Q: What does rVV10 give for HfPbSe3Te (P3m1, No. 156)?
A: The elastic tensor component C33 is 36.32 GPa, the elastic tensor component C44 is 4.16 GPa and the Poisson's ratio νH in the Hill approximation is 0.340.

Task: estimate the DFT-PBEsol result for Ti6Al2C (P-62m, No. 189).
Answer: elastic tensor component C33 246.2 GPa, elastic tensor component C44 114.5 GPa, Poisson's ratio νH in the Hill approximation 0.222, longitudinal wave speed cL in a polycrystal 7.809 km s⁻¹, polycrystalline transverse sound velocity 4.668 km s⁻¹ and Debye temperature from elastic wave velocities 627.2 K

Q: What does DFT-PBEsol give for tetragonal platinous oxide?
A: The elastic tensor component C33 is 356.3 GPa, the elastic tensor component C44 is 38.50 GPa, the max. Γ phonon freq. (computed cell) is 639.3 cm⁻¹, the Poisson's ratio νH in the Hill approximation is 0.412, the longitudinal wave speed cL in a polycrystal is 4.415 km s⁻¹ and the polycrystalline transverse sound velocity is 1.710 km s⁻¹.

Q: What does DFT-PBEsol give for In3AsSb2 (P-3m1, No. 164)?
A: The elastic tensor component C33 is 81.71 GPa, the elastic tensor component C44 is 35.55 GPa, the Poisson's ratio νH in the Hill approximation is 0.343, the longitudinal wave speed cL in a polycrystal is 3.532 km s⁻¹, the polycrystalline transverse sound velocity is 1.729 km s⁻¹ and the Debye temperature from elastic wave velocities is 195.5 K.

Task: estimate the DFT-PBEsol result for Ta8NiSi3 (P422, No. 89).
Answer: elastic tensor component C33 395.7 GPa, elastic tensor component C44 147.5 GPa, Poisson's ratio νH in the Hill approximation 0.257, longitudinal wave speed cL in a polycrystal 5.375 km s⁻¹, polycrystalline transverse sound velocity 3.072 km s⁻¹ and Debye temperature from elastic wave velocities 406.1 K

Q: What does DFT-PBEsol give for Ta2NbMo3 (P4/mmm)?
A: The elastic tensor component C33 is 417.6 GPa, the elastic tensor component C44 is 72.45 GPa, the Drude plasma energy ħω_p averaged over directions is 7.928 eV, the basal-plane Drude plasma energy ħω_p is 8.112 eV, the c-axis unscreened plasma energy is 7.548 eV and the directionally averaged resistivity–mean free path product is 6.856 10⁻¹⁶ Ω m².

Q: What does DFT-PBEsol give for YPt2Al3 (P6/mmm, No. 191)?
A: The elastic tensor component C33 is 310.2 GPa, the elastic tensor component C44 is 76.91 GPa, the Poisson's ratio νH in the Hill approximation is 0.276, the longitudinal wave speed cL in a polycrystal is 5.161 km s⁻¹, the polycrystalline transverse sound velocity is 2.873 km s⁻¹ and the Debye temperature from elastic wave velocities is 368.8 K.

Q: What does DFT-r2SCAN give for Ag2AlBSe4 (I-4)?
A: The elastic tensor component C33 is 80.47 GPa, the elastic tensor component C44 is 15.59 GPa, the Poisson's ratio νH in the Hill approximation is 0.381, the longitudinal wave speed cL in a polycrystal is 4.136 km s⁻¹, the polycrystalline transverse sound velocity is 1.814 km s⁻¹ and the Debye temperature from elastic wave velocities is 218.3 K.

Q: What does DFT-HSE06 give for Ca2PtAuN (P4/mmm, No. 123)?
A: The elastic tensor component C33 is 263.9 GPa, the elastic tensor component C44 is 32.07 GPa, the Poisson's ratio νH in the Hill approximation is 0.284, the longitudinal wave speed cL in a polycrystal is 4.031 km s⁻¹, the polycrystalline transverse sound velocity is 2.213 km s⁻¹ and the Debye temperature from elastic wave velocities is 273.4 K.

Task: estimate the DFT-PBEsol result for CaTaO3 (R3c).
Answer: elastic tensor component C33 147.4 GPa, elastic tensor component C44 81.56 GPa, Poisson's ratio νH in the Hill approximation 0.351, longitudinal wave speed cL in a polycrystal 5.717 km s⁻¹, polycrystalline transverse sound velocity 2.741 km s⁻¹ and Debye temperature from elastic wave velocities 397.7 K

Task: estimate the DFT-HSE06 result for MoNi3Al2 (P4/mmm, No. 123).
Answer: elastic tensor component C33 249.2 GPa, elastic tensor component C44 143.1 GPa, Poisson's ratio νH in the Hill approximation 0.306, longitudinal wave speed cL in a polycrystal 6.520 km s⁻¹, polycrystalline transverse sound velocity 3.448 km s⁻¹ and Debye temperature from elastic wave velocities 501.0 K

Q: What does DFT-PBEsol give for AgNbO3 (silver metaniobate) (R-3c, No. 167)?
A: The elastic tensor component C33 is 260.1 GPa, the elastic tensor component C44 is 69.30 GPa, the Poisson's ratio νH in the Hill approximation is 0.349, the longitudinal wave speed cL in a polycrystal is 6.342 km s⁻¹, the polycrystalline transverse sound velocity is 3.056 km s⁻¹ and the Debye temperature from elastic wave velocities is 448.0 K.